Simulation summary

According to DFT (PBEsol), a (110)-oriented surface of Fe$_{7}$Co (space group Fmmm, no. 69) (thickness t = 5.9 Å) (remark: doubtful) has a surface energy σ of 3.07 J/m2.
At the r2SCAN-L level, an ultrathin sheet of W$_{2}$Mo$_{3}$Se$_{10}$ (space group Cm, no. 8) (1 ML) shows an electron affinity of 3.82 eV.
At the MACE-MPA-0+D3(BJ) (machine-learned potential) level, Cd$_{4}$HgSe$_{5}$ (space group R3m, no. 160) shows an average volume per atom of 29.1 Å^3/atom.
According to DFT (PBEsol), a neutral aluminum monovacancy (next to 10 Al and 2 Cr) in CrAl$_{8}$ (space group I4/mmm, no. 139) (Cr-rich environment, 27 atoms per supercell) has an energy of formation of 0.70 eV.
According to r2SCAN+SOC, a (311)-oriented surface of W (space group Pm$\bar{3}$n, no. 223) (thickness t = 3.6 Å) (remark: doubtful: it includes the strain energy of another functional's geometry) has a surface energy σ of 3.63 J/m2. Measurements on W (bcc, Im-3m) find a mean surface energy of 2.8 J/m².
According to hybrid DFT (HSE06), TiW2NbO8 (space group Cmmm) has a calculated band gap of 0.00 eV.
According to DFT (PBEsol), Zr$_{6}$Ni$_{2}$Si$_{5}$Ge (space group P1, no. 1) (two widely spaced dopants) has a density of states N(E) averaged over approximately E$_{F}$ ± 0.4 eV of 0.492 states/eV per atom.
At the MS0 level, Sc4SSe5 (space group C2/m) shows a density of states N(E) averaged over approximately E$_{F}$ ± 0.4 eV of 0.077 states/eV per atom.
At the HISS level, an antimony-for-arsenic substitution (next to 2 Si) in Ba$_{3}$Si$_{2}$As$_{4}$ (space group C2/c, no. 15) (site fraction 1/16) shows a calculated widest gap in the density of states around E$_{F}$ of 1.515 eV and a calculated energy gap between occupied and unoccupied states of 1.515 eV.
According to r2SCAN+SOC, a (10$\bar{1}$1)-oriented surface of CaZn$_{2}$Bi$_{2}$ (space group P$\bar{3}$m1, no. 164) (thickness t = 10.4 Å) has an electron affinity of 3.51 eV.
At the SevenNet-l3i5 (machine-learned potential) level, Au$_{5}$In (space group R32, no. 155) shows an enthalpy of formation of -0.09 eV atom⁻¹.
According to mBEEF, Ca$_{6}$IrAg$_{5}$ (space group C2/m, no. 12) has a density of states N(E) averaged over approximately E$_{F}$ ± 0.4 eV of 0.548 states/eV per atom.